Simulation summary

ScTaO4 [I41md]
functional: r2SCAN
mean electron effective mass: 0.95 m_e

TiCu2Zn [F-43m]
functional: WC
density of states within about 0.2 eV of the Fermi level: 0.426 states/eV per atom
mean Fermi velocity: 3.863 10⁵ m/s

GaAlZn3CdAg2S8 [P1]
functional: MACE-MPA-0 (machine-learned potential)
volume: 22 Å³/atom

Y2IrSi [Amm2], +2% uniaxial strain along [001], other dimensions held
functional: PBEsol
remark: without LO-TO splitting
highest zone-center phonon frequency: 323 cm-1

In2Ga3AlAs6 [P3m1]
functional: r2SCAN
density: 5.143 g/cm³
mean distance to the nearest neighbour: 2.485 Å
lattice constant a: 4.097 Å
lattice constant c: 20.33 Å
mean distance from the As site to its 4 nearest neighbours: 2.521 Å

Al3Ir3TiHf2Mg3 [Imm2]
functional: HSE06
remark: doubtful: it includes the strain energy of another functional's geometry
energy of mixing from MgTiIrAl and MgHfIrAl in the F-43m structure: 1.186 meV/atom

OsRbCsO4 [I-4]
functional: HSE06
formation energy: -1.3 eV/atom

Al3PAs2 [Imm2], -3% biaxial strain in the (001) plane
functional: B3LYP
calculated smallest direct gap: 2.893 eV

ZnCd2SSe2 [Imm2]
functional: LDA
remark: doubtful: it includes the strain energy of another functional's geometry
formation energy: -0.6 eV/atom

Al5P3As2 [Imm2]
functional: LDA
calculated smallest direct gap: 1.327 eV

Zn3BeTe4 [P-43m], +1.5% equibiaxial strain in (111)
functional: HSE06
calculated smallest direct gap: 2.502 eV

ZrMoNiSi3 [Amm2]
functional: MACE-MPA-0 (machine-learned potential)
formation energy: -0.4 eV/atom

CoMoZrHf [P4mm]
functional: MACE-MPA-0 (machine-learned potential)
bulk modulus: 156 GPa

Sn2CsF5 [I4/mmm]
functional: HISS
calculated band gap: 4.4 eV

Bi2MgS6 [C2/m]
functional: r2SCAN
volume: 25 Å³/atom

In2PSb [C2/m]
functional: LDA
density of states within about 0.4 eV of the Fermi level: 0.454 states/eV per atom